DFT results

[harmonic transition-state theory on r2SCAN+rVV10//rev-vdW-DF2] *CHCHCHCCHO + *O → *CHCHCHCCO + *OH on Cu(111) (remark: the same calculation in rev-vdW-DF2 missed its lab check on barriers): lg(k_f/s⁻¹) at 200 °C, site-normalised, unit coverages = 0.4, lg(k_f/s⁻¹) at 300 °C, site-normalised, unit coverages = 2.7, lg(k_f/s⁻¹) at 400 °C, site-normalised, unit coverages = 4.4, log₁₀(k_−1/s⁻¹), reverse step, per site with θ = 1 for each reacting adsorbate, T = 300 °C = 0.0
[harmonic transition-state theory on RPBE//rev-vdW-DF2] the reaction CH2OH* → CHOH* + H* on Mo(110): log10(k_1/s⁻¹), forward step, T = 200 °C = 7.0, log10(k_1/s⁻¹), forward step, T = 300 °C = 8.1, log10(k_1/s⁻¹), forward step, T = 400 °C = 8.8, log₁₀(k_−1/s⁻¹), reverse step, per site with θ = 1 for each reacting adsorbate, T = 300 °C = 5.8
[harmonic transition-state theory on RPBE//rev-vdW-DF2] dissociation of adsorbed MoBr4 into MoBr3* and Br* on Si-terminated Mo3Si(110) (remark: it probably has a faster way to split): log10(k_1/s⁻¹), forward step, T = 200 °C = 9.5, log10(k_1/s⁻¹), forward step, T = 300 °C = 10.0, log10(k_1/s⁻¹), forward step, T = 400 °C = 10.4, log₁₀(k_−1/s⁻¹), reverse step, per site with θ = 1 for each reacting adsorbate, T = 300 °C = 4.9, log10 γ at 300 °C, γ = reaction probability per gas-surface collision = 0.0
[harmonic transition-state theory on rev-vdW-DF2] the reaction CH3C(C)CHC(CH2)CH2* + O* → CH3C(C)CC(CH2)CH2* + OH* on Ru(10-15) (remark: this method missed its lab check on barriers): lg(k_f/s⁻¹) at 200 °C, site-normalised, unit coverages = -1.8, lg(k_f/s⁻¹) at 300 °C, site-normalised, unit coverages = 0.9, lg(k_f/s⁻¹) at 400 °C, site-normalised, unit coverages = 2.8, log₁₀(k_−1/s⁻¹), reverse step, per site with θ = 1 for each reacting adsorbate, T = 300 °C = 3.7
[harmonic transition-state theory on RPBE//rev-vdW-DF2] splitting of CH3CH* into CH3* and CH* on the silicon-terminated (021) face of ZrSi2 (c the shortest axis, b the longest): log10(k_1/s⁻¹), forward step, T = 200 °C = -8.4, log10(k_1/s⁻¹), forward step, T = 300 °C = -4.7, log10(k_1/s⁻¹), forward step, T = 400 °C = -2.0, log₁₀(k_−1/s⁻¹), reverse step, per site with θ = 1 for each reacting adsorbate, T = 300 °C = -11.5
[harmonic transition-state theory on optB88-vdW//rev-vdW-DF2] cyclo[CCH2CH2CHCHCHCH2CH]* + O* → cyclo[CCCH2CH2CHCHCHCH2]* + OH* on Rh(211) (remark: the same calculation in rev-vdW-DF2 missed its lab check on barriers): lg(k_f/s⁻¹) at 200 °C, site-normalised, unit coverages = 4.0, lg(k_f/s⁻¹) at 300 °C, site-normalised, unit coverages = 5.6, lg(k_f/s⁻¹) at 400 °C, site-normalised, unit coverages = 6.7, log₁₀(k_−1/s⁻¹), reverse step, per site with θ = 1 for each reacting adsorbate, T = 300 °C = -0.3
[harmonic transition-state theory on r2SCAN+rVV10//rev-vdW-DF2] dissociation of adsorbed CHNH into adsorbed HCN and adsorbed H on the Si-terminated (021) surface of C49-TiSi2 (indexed with a < c < b) (remark: the same calculation in rev-vdW-DF2 missed its lab check on barriers): log10(k_1/s⁻¹), forward step, T = 200 °C = 4.8, log10(k_1/s⁻¹), forward step, T = 300 °C = 6.2, log10(k_1/s⁻¹), forward step, T = 400 °C = 7.2, log₁₀(k_−1/s⁻¹), reverse step, per site with θ = 1 for each reacting adsorbate, T = 300 °C = 3.8
[harmonic transition-state theory on rev-vdW-DF2] the reaction cyclo[CH2CH2CHCHCH]* → CpH* + H* on Si-terminated NiSi2(111) (remark: this method missed its lab check on barriers; the barrier may be too low, as DFT didn't follow the whole path): log10(k_1/s⁻¹), forward step, T = 200 °C = 3.9, log10(k_1/s⁻¹), forward step, T = 300 °C = 5.7, log10(k_1/s⁻¹), forward step, T = 400 °C = 7.0, log₁₀(k_−1/s⁻¹), reverse step, per site with θ = 1 for each reacting adsorbate, T = 300 °C = 6.1
[harmonic transition-state theory on optB88-vdW//rev-vdW-DF2] the reaction Al(CH3)2* + TaCl5* → Al(CH3)2Cl* + TaCl4* on Al-terminated Al3Ta(110) (remark: the same calculation in rev-vdW-DF2 missed its lab check on barriers): lg(k_f/s⁻¹) at 200 °C, site-normalised, unit coverages = 12.1, lg(k_f/s⁻¹) at 300 °C, site-normalised, unit coverages = 12.1, lg(k_f/s⁻¹) at 400 °C, site-normalised, unit coverages = 12.1
[harmonic transition-state theory on optB88-vdW//rev-vdW-DF2] Mo(NH2)Cl3* + H* → Mo(NH2)Cl2* + HCl* on the Mo/N-terminated β-Mo2N(001) surface (remark: the same calculation in rev-vdW-DF2 missed its lab check on barriers; the program warned about an electronic state; only an estimate, as no saddle converged): lg(k_f/s⁻¹) at 200 °C, site-normalised, unit coverages = -15.0, lg(k_f/s⁻¹) at 300 °C, site-normalised, unit coverages = -9.9, lg(k_f/s⁻¹) at 400 °C, site-normalised, unit coverages = -6.4, log₁₀(k_−1/s⁻¹), reverse step, per site with θ = 1 for each reacting adsorbate, T = 300 °C = 6.7
[harmonic transition-state theory on optB88-vdW//rev-vdW-DF2] CH2NCH2* → CH2N* + CH2* on N/Ti-terminated TiN(100) (remark: the same calculation in rev-vdW-DF2 missed its lab check on barriers): log10(k_1/s⁻¹), forward step, T = 200 °C = -3.8, log10(k_1/s⁻¹), forward step, T = 300 °C = -0.6, log10(k_1/s⁻¹), forward step, T = 400 °C = 1.6, log₁₀(k_−1/s⁻¹), reverse step, per site with θ = 1 for each reacting adsorbate, T = 300 °C = 6.8
[harmonic transition-state theory on optB88-vdW//rev-vdW-DF2] SiClN(C(CH3)(NCH(CH3)2))(CH(CH3)2)* decomposition to SiCl* and iPr-amd* on NiSi(111) with Ni/Si termination, iPr-amd: N,N'-diisopropylacetamidinate (remark: the same calculation in rev-vdW-DF2 missed its lab check on barriers; the surface itself rearranges): log10(k_1/s⁻¹), forward step, T = 200 °C = 5.0, log10(k_1/s⁻¹), forward step, T = 300 °C = 6.6, log10(k_1/s⁻¹), forward step, T = 400 °C = 7.7
[harmonic transition-state theory on RPBE//rev-vdW-DF2] the reaction SiCl2F* → SiCl2* + F* on Si-terminated TaSi2(10-12) (remark: the saddle has no imaginary mode on a rigid slab): log10(k_1/s⁻¹), forward step, T = 200 °C = 10.0, log10(k_1/s⁻¹), forward step, T = 300 °C = 10.5, log10(k_1/s⁻¹), forward step, T = 400 °C = 10.8
[harmonic transition-state theory on rev-vdW-DF2] Cl loss from SiClF2* to give SiF2* and Cl* on the Si-terminated (10-11) facet of hexagonal-phase MoSi2 (remark: this method missed its lab check on barriers; the saddle has no imaginary mode on a rigid slab): log10(k_1/s⁻¹), forward step, T = 200 °C = 11.4, log10(k_1/s⁻¹), forward step, T = 300 °C = 11.6, log10(k_1/s⁻¹), forward step, T = 400 °C = 11.7, log₁₀(k_−1/s⁻¹), reverse step, per site with θ = 1 for each reacting adsorbate, T = 300 °C = 7.1
[harmonic transition-state theory on optB88-vdW//rev-vdW-DF2] IrH(PF3)4* → Ir(PF3)4* + H* on Ir(111) (remark: the same calculation in rev-vdW-DF2 missed its lab check on barriers; no saddle, as the path falls straight to the products; further bonds break past the saddle): log10(k_1/s⁻¹), forward step, T = 200 °C = 10.2, log10(k_1/s⁻¹), forward step, T = 300 °C = 10.4, log10(k_1/s⁻¹), forward step, T = 400 °C = 10.5, log₁₀(k_−1/s⁻¹), reverse step, per site with θ = 1 for each reacting adsorbate, T = 300 °C = 5.1, log10 γ at 300 °C, γ = reaction probability per gas-surface collision = -0.3
[harmonic transition-state theory on rev-vdW-DF2] reaction H2* → 2 H* on Al-terminated RuAl(100) precovered with 1.9 tmm per nm², 1.07 nm² cell, tmm: trimethylenemethane (remark: this method missed its lab check on clean surfaces' barriers): log10(k_1/s⁻¹), forward step, T = 200 °C = 2.3, log10(k_1/s⁻¹), forward step, T = 300 °C = 3.6, log10(k_1/s⁻¹), forward step, T = 400 °C = 4.5, log₁₀(k_−1/s⁻¹), reverse step, per site with θ = 1 for each reacting adsorbate, T = 300 °C = 3.6, log10(s_r) at 300 °C, with s_r the reactive sticking coefficient without blocking by the layer = -8.1
[harmonic transition-state theory on r2SCAN+rVV10//rev-vdW-DF2] reaction Co(tmeda)Cl2* + SiCl3* → Co(tmeda)Cl* + SiCl4* on Si-terminated CoSi2(111), tmeda: tetramethylethylenediamine (remark: the same calculation in rev-vdW-DF2 missed its lab check on barriers; close to its periodic image, so may depend on the cell's size; further bonds break past the saddle): lg(k_f/s⁻¹) at 200 °C, site-normalised, unit coverages = 5.6, lg(k_f/s⁻¹) at 300 °C, site-normalised, unit coverages = 6.7, lg(k_f/s⁻¹) at 400 °C, site-normalised, unit coverages = 7.5, log₁₀(k_−1/s⁻¹), reverse step, per site with θ = 1 for each reacting adsorbate, T = 300 °C = 13.1
[harmonic transition-state theory on rev-vdW-DF2] reaction Co(tmeda)Cl* → CoCl* + tmeda* on Co/Si-terminated CoSi(100) precovered with 15.4 Si per nm², 1.56 nm² cell, tmeda: tetramethylethylenediamine (remark: this method missed its lab check on clean surfaces' barriers; the surface itself rearranges; an adsorbed state may be short-lived; the saddle has no imaginary mode on a rigid slab; the layer is metastable; a lower path, on which other bonds change too, may exist; DFT didn't follow the whole path; the saddle is mainly another motion than the bond's breaking): log10(k_1/s⁻¹), forward step, T = 200 °C = 3.0, log10(k_1/s⁻¹), forward step, T = 300 °C = 5.0, log10(k_1/s⁻¹), forward step, T = 400 °C = 6.5
[harmonic transition-state theory on rev-vdW-DF2] the reaction SiHCH3* → SiCH3* + H* on Si-terminated tetragonal WSi2(112) (remark: this method missed its lab check on barriers; the barrier may be too low, as DFT didn't follow the whole path): log10(k_1/s⁻¹), forward step, T = 200 °C = 7.9, log10(k_1/s⁻¹), forward step, T = 300 °C = 8.8, log10(k_1/s⁻¹), forward step, T = 400 °C = 9.4, log₁₀(k_−1/s⁻¹), reverse step, per site with θ = 1 for each reacting adsorbate, T = 300 °C = 6.7
[harmonic transition-state theory on optB88-vdW//rev-vdW-DF2] dissociation of NH2N* into NHN* and H* on N-terminated ε-TaN(10-11) (remark: the same calculation in rev-vdW-DF2 missed its lab check on barriers): log10(k_1/s⁻¹), forward step, T = 200 °C = 3.8, log10(k_1/s⁻¹), forward step, T = 300 °C = 5.3, log10(k_1/s⁻¹), forward step, T = 400 °C = 6.4, log₁₀(k_−1/s⁻¹), reverse step, per site with θ = 1 for each reacting adsorbate, T = 300 °C = -5.7
[harmonic transition-state theory on rev-vdW-DF2] decomposition of adsorbed SiI2N(C(CH3)(NCH3))(CH3) to adsorbed SiIN(C(CH3)(NCH3))(CH3) and an adsorbed iodine atom on Si-terminated MnP-type RhSi(011) (lattice parameters b < a < c) (remark: this method missed its lab check on barriers; the saddle has no imaginary mode on a rigid slab): log10(k_1/s⁻¹), forward step, T = 200 °C = 12.3, log10(k_1/s⁻¹), forward step, T = 300 °C = 12.3, log10(k_1/s⁻¹), forward step, T = 400 °C = 12.3, log₁₀(k_−1/s⁻¹), reverse step, per site with θ = 1 for each reacting adsorbate, T = 300 °C = 6.7
[harmonic transition-state theory on r2SCAN+rVV10//rev-vdW-DF2] the reaction SiH2I2* → SiHI2* + H* on Ni-terminated δ-Ni2Si(100) (axes b < a < c) (remark: the same calculation in rev-vdW-DF2 missed its lab check on barriers; an adsorbate has partly split; it probably has a faster way to split): log10(k_1/s⁻¹), forward step, T = 200 °C = 12.2, log10(k_1/s⁻¹), forward step, T = 300 °C = 12.3, log10(k_1/s⁻¹), forward step, T = 400 °C = 12.4